{"compound": "Zr2AlN", "space_group": "P63/mmc", "system": "neutral H interstitial, 32-atom cell", "method": "revPBE", "N(E) within ~0.4 eV of EF [states/eV per atom]": 0.365}
{"compound": "CaF2-type nickel disilicide", "system": "Co replacing Ni (Co_Ni), 1 in 16", "method": "PBEsol", "remark": "doubtful", "N(E) within ~0.4 eV of EF [states/eV per atom]": 0.307}